First-principles data

PET-MAD-S 1.6 (machine-learned potential) run on LaZnGa (P6_3mc) finished: lowest q = 0 optical phonon frequency ν_opt (minus sign if imaginary) = 77.51 cm-1
EAM (force field) run on TaAg8 (I4/mmm) finished: lowest q = 0 optical phonon frequency ν_opt (minus sign if imaginary) = -33.93 cm-1
PET-OMAD-S+D3(BJ) (machine-learned potential) run on C16H4Br4N4 (P-1) (remark: doubtful: it relaxed to a cell whose proportions differ from the given one's by over 8%) finished: lowest q = 0 optical phonon frequency ν_opt (minus sign if imaginary) = 46.98 cm-1
rev-vdW-DF2 run on Mg2Ga2Te2Se3 (P-3m1) finished: lowest q = 0 optical phonon frequency ν_opt (minus sign if imaginary) = 30.05 cm-1
r2SCAN+D3(BJ) run on Sn3Si2GeN8 (Cm) finished: lowest q = 0 optical phonon frequency ν_opt (minus sign if imaginary) = 105.6 cm-1, ε∞ (isotropic average) = 6.275, direction-averaged n(0) = 2.505
PBEsol run on VMoPd8 (P4/m) finished: lowest q = 0 optical phonon frequency ν_opt (minus sign if imaginary) = 108.8 cm-1
PET-OMat-S (machine-learned potential) run on CrMoP8 (C2) finished: lowest q = 0 optical phonon frequency ν_opt (minus sign if imaginary) = 139.2 cm-1
PBEsol run on Zn5MnPt6 (Immm) (remark: not the ground state) finished: lowest q = 0 optical phonon frequency ν_opt (minus sign if imaginary) = 75.78 cm-1
PBEsol run on Pu2O2S (P-3m1), +0.8% uniaxial strain along [0001] finished: lowest q = 0 optical phonon frequency ν_opt (minus sign if imaginary) = 79.74 cm-1
MACE-MPA-0 (machine-learned potential) run on Y2TaN3O (Immm) finished: lowest q = 0 optical phonon frequency ν_opt (minus sign if imaginary) = -161.5 cm-1
MACE-MPA-0 (machine-learned potential) run on Hg5S2SeTe2 (C2/m) finished: lowest q = 0 optical phonon frequency ν_opt (minus sign if imaginary) = -41.43 cm-1
MACE-MPA-0 (machine-learned potential) run on BaLaPt4 (F-43m) finished: lowest q = 0 optical phonon frequency ν_opt (minus sign if imaginary) = 77.37 cm-1
PET-OMat-S (machine-learned potential) run on Co4AgCu (Amm2) finished: lowest q = 0 optical phonon frequency ν_opt (minus sign if imaginary) = 104.3 cm-1
PBEsol run on Cs2AgAuCl6 (I4/mmm) finished: lowest q = 0 optical phonon frequency ν_opt (minus sign if imaginary) = 38.41 cm-1
r2SCAN run on antifluorite Mg2Pb finished: lowest q = 0 optical phonon frequency ν_opt (minus sign if imaginary) = 176.3 cm-1
PET-OMat-S (machine-learned potential) run on KCaSbBr2Cl4 (C2) finished: lowest q = 0 optical phonon frequency ν_opt (minus sign if imaginary) = 32.64 cm-1
PBEsol run on Sc3AsSeS (Imm2) finished: lowest q = 0 optical phonon frequency ν_opt (minus sign if imaginary) = 98.08 cm-1
PBEsol run on K2LaRuO6 (Fm-3m) finished: lowest q = 0 optical phonon frequency ν_opt (minus sign if imaginary) = 21.17 cm-1
PBEsol run on SrPt2O6 (P-31m) finished: lowest q = 0 optical phonon frequency ν_opt (minus sign if imaginary) = 120.2 cm-1
PBEsol run on Al3As2Sb (P-3m1) finished: lowest q = 0 optical phonon frequency ν_opt (minus sign if imaginary) = 68.86 cm-1
HSE06+D3 run on CO2 (P42/mnm), at 4 GPa finished: lowest q = 0 optical phonon frequency ν_opt (minus sign if imaginary) = 134.7 cm-1
PET-OMat-S (machine-learned potential) run on Ti4ZrSiN2 (P-6m2) finished: lowest q = 0 optical phonon frequency ν_opt (minus sign if imaginary) = 28.92 cm-1
SevenNet-0+D3(BJ) (machine-learned potential) run on C9Cl5N (P-1) finished: lowest q = 0 optical phonon frequency ν_opt (minus sign if imaginary) = 21.72 cm-1
PBEsol run on LiAgSr2Te2F2 (P-4m2) finished: lowest q = 0 optical phonon frequency ν_opt (minus sign if imaginary) = 56.26 cm-1
optPBE-vdW run on MgLa2Te4 (R-3m) finished: lowest q = 0 optical phonon frequency ν_opt (minus sign if imaginary) = 25.76 cm-1
PET-OMat-S (machine-learned potential) run on DyCu2Ga2 (I4/mmm) finished: lowest q = 0 optical phonon frequency ν_opt (minus sign if imaginary) = 51.20 cm-1
PBEsol run on Pb2Lu2O5 (P4/mmm) finished: lowest q = 0 optical phonon frequency ν_opt (minus sign if imaginary) = -114.2 cm-1
r2SCAN run on PdO2F (C222_1) finished: lowest q = 0 optical phonon frequency ν_opt (minus sign if imaginary) = 127.0 cm-1
r2SCAN run on HgCdSeTe (R3m), on the lattice of HgMgSeTe finished: lowest q = 0 optical phonon frequency ν_opt (minus sign if imaginary) = 19.06 cm-1
HSE06 run on TiTa2NiSi4 (Pmm2) finished: lowest q = 0 optical phonon frequency ν_opt (minus sign if imaginary) = 92.24 cm-1
PBEsol run on Bi3Sb2Se (Immm) finished: lowest q = 0 optical phonon frequency ν_opt (minus sign if imaginary) = -34.02 cm-1
PBEsol run on SbTeO (I4/mmm) finished: lowest q = 0 optical phonon frequency ν_opt (minus sign if imaginary) = -78.25 cm-1